DFT results

According to CCSD(T)//ωB97X-D3(BJ), dissociative electron ionisation of isolated B(GeH3)Cl2 (products: BCl2, GeH3⁺, 2 e⁻) (remark: not checked against measurements) has a thermochemical threshold at 0 K of 11.46 eV. According to HSE06 ΔSCF on r2SCAN geometries, an As-for-Ga substitution in beta-gallium oxide [C2/m] (charge +2, on the Ga site with 4 O at 1.84 to 1.87 Å, atom: Ga with 4 O at 1.82 to 1.93 Å, 3.1 Å from the defect) (remark: such values missed their lab check, which had only other elements) has a Ga 2p binding energy shift with respect to the corresponding site in the pristine bulk of 1.03 eV and a Ga 2p binding energy minus its site-averaged value in the defect-free lattice of 1.08 eV.